Simulation summary

AmI6La (P-6, #174), superlattice with 1/1 periodicity
functional: r²SCAN
remark: doubtful
DOS within ~0.4 eV of EF: 0.856 states/eV per atom
degree of spin polarisation around EF: 71.35 %

L21 Fe2MnSi
functional: PBEsol
DOS within ~0.4 eV of EF: 0.822 states/eV per atom
highest spin moment of any atom: 2.429 Bohr magnetons
E_MAE (easy axis > 0): 0.000 meV atom⁻¹
volumetric magnetocrystalline anisotropy Kmc (positive for easy axis, negative for easy plane): 0.000 MJ/m³
orbital magnetic moment of the most magnetic element: 0.014 Bohr magnetons

MoCoNi3 (Cm)
functional: PBEsol
DOS within ~0.4 eV of EF: 1.270 states/eV per atom
degree of spin polarisation around EF: -16.79 %
highest spin moment of any atom: 0.683 Bohr magnetons

Ir5Mn (Cmmm, #65)
functional: r²SCAN
DOS within ~0.4 eV of EF: 0.829 states/eV per atom
degree of spin polarisation around EF: 28.22 %
highest spin moment of any atom: 3.225 Bohr magnetons